Simulation summary

LDA on r²SCAN+rVV10 geometries gives a ferroelectric Pca2_1 Hf0.5Zr0.5O2(111) film sandwiched between Ru(0001) electrodes under short-circuit conditions (6 cation planes thick, ordered alloy, hcp Ru strained to fit the film, abrupt single-domain model, polarization counted from cubic fluorite, with W in place of all the outermost cations and 1 O added for each outermost cation at its top interface, polarized away from the top interface) (remark: not checked against measurements; the film became distorted at an interface) a through-thickness electric field in the film (positive along P, negative against it) of 1.3 MV/cm.
r²SCAN+rVV10 gives a ferroelectric o-phase (Pca21) ZrO2 (001) layer between two grounded B-terminated ZrB2 (0001) contacts (8 cation planes thick, AlB2-type ZrB2 strained to fit the film, abrupt single-domain model, polarization counted from cubic fluorite) (remark: not checked against measurements) a through-thickness electric field in the film (positive along P, negative against it) of 0.8 MV/cm.
PBEsol on r²SCAN+rVV10 geometries gives a ferroelectric Pca2_1 Hf0.5Zr0.5O2(001) film sandwiched between W(110) electrodes under short-circuit conditions (8 cation planes thick, ordered alloy, bcc W strained to fit the film, abrupt single-domain model, polarization counted from cubic fluorite, with 1 O added for each outermost cation at its top interface, polarized toward the top interface) (remark: not checked against measurements) a through-thickness electric field in the film (positive along P, negative against it) of -0.3 MV/cm.
r²SCAN+rVV10 predicts that a shorted capacitor of tetragonal (P4mm) PbTiO3 (001) between Rh-ended RhAl(001) electrodes (16 cation planes thick, ending in TiO2 below and PbO above, CsCl-type RhAl strained to fit the film, abrupt single-domain model, polarized toward the top interface) (remark: not checked against measurements; the electrode is strained by up to 7.8%) has a through-thickness electric field in the film (positive along P, negative against it) of -0.9 MV/cm.
LDA on r²SCAN+rVV10 geometries predicts that a tetragonal P4mm BaTiO3(001) ferroelectric capacitor with Au(001) electrodes under short-circuit boundary conditions (17 cation planes thick, ending in BaO, fcc Au strained to fit the film, abrupt single-domain model) (remark: not checked against measurements) has a through-thickness electric field in the film (positive along P, negative against it) of -1.4 MV/cm.
RPBE on r²SCAN+rVV10 geometries predicts that a tetragonal P4mm BaTiO3(001) ferroelectric capacitor with Pt(001) electrodes under short-circuit boundary conditions (17 cation planes thick, ending in BaO, fcc Pt strained to fit the film, abrupt single-domain model) (remark: not checked against measurements) has a through-thickness electric field in the film (positive along P, negative against it) of 1.2 MV/cm.
r²SCAN+rVV10 predicts that FE HfO2(001) (Pca2_1) between Si-terminated WSi2(001) plates with no voltage across them (8 cation planes thick, tetragonal WSi2 strained to fit the film, abrupt single-domain model, polarization counted from cubic fluorite) (remark: not checked against measurements) has a through-thickness electric field in the film (positive along P, negative against it) of 3.8 MV/cm.
LDA on r²SCAN+rVV10 geometries predicts that a shorted MIM structure with TiN(001) plates and a (001)-oriented P4mm BaTiO3 insulator (16 cation planes thick, ending in TiO2 below and BaO above, rock-salt TiN strained to fit the film, abrupt single-domain model, polarized away from the top interface) (remark: not checked against measurements; the electrode is strained by up to 6.1%; carriers spilled into the film in r2SCAN+rVV10, so barriers and fields reflect a pinned band edge, not the interface; rough, as the potential in the film isn't linear) has a through-thickness electric field in the film (positive along P, negative against it) of 1.4 MV/cm.
PBEsol on r²SCAN+rVV10 geometries gives a SrRuO3/t-BaTiO3 (P4mm)/SrRuO3 (001) junction with SrO-terminated electrodes at zero bias (short circuit) (21 cation planes thick, ending in TiO2, cubic perovskite SrRuO3 strained to fit the film, abrupt single-domain model) (remark: not checked against measurements; a band edge may be pinned at the Fermi level) a through-thickness electric field in the film (positive along P, negative against it) of -1.9 MV/cm.
RPBE on r²SCAN+rVV10 geometries gives the Rh(110)/wz-AlN(0001)/Rh(110) heterostructure under short-circuit conditions (8 cation planes thick, fcc Rh strained to fit the film, abrupt single-domain model) (remark: not checked against measurements) a through-thickness electric field in the film (positive along P, negative against it) of -5.5 MV/cm.
RPBE on r²SCAN+rVV10 geometries predicts that a shorted capacitor of wurtzite Al0.67Sc0.33N (0001) on Pt(111) and under Al(111) (8 cation planes thick, ordered alloy with zigzag chains of the rarer cation, fcc Pt and fcc Al strained to fit the film, abrupt single-domain model, polarized toward the top interface) (remark: not checked against measurements) has a through-thickness electric field in the film (positive along P, negative against it) of -3.8 MV/cm.
RPBE on r²SCAN+rVV10 geometries gives a shorted capacitor of tetragonal (P4mm) BaTiO3 (001) between Rh-ended RhAl(001) electrodes (16 cation planes thick, ending in TiO2 below and BaO above, CsCl-type RhAl strained to fit the film, abrupt single-domain model, polarized toward the top interface, reached by spontaneous reversal from the opposite polarity) (remark: not checked against measurements; the electrode is strained by up to 5.7%; a band edge may be pinned at the Fermi level) a through-thickness electric field in the film (positive along P, negative against it) of 0.6 MV/cm.